DFT results

* HfZrO$_4$ (space group Pc, monoclinic), (H$_{i}$ + C$_{O}$) complex, polar orthorhombic phase, Hf and Zr in alternate (001) planes, charge +1, at a 3-fold site of O, C1 symmetry, atom: the defect's H, with 1 C and 1 Hf as neighbours: r2SCAN meta-GGA (remark: the structure may be metastable in r2SCAN) C-H-Hf angle 143 degrees